DFT results

interstitial O at the (101) twin boundary in C54 TiSi2, 1.24 solute atoms per nm², with a the shortest axis and c the longest by r2SCAN (remark: not checked against measurements) => energy of segregation from the same kind of site in bulk TiSi2 to the most stable site (negative if bound) -0.46 eV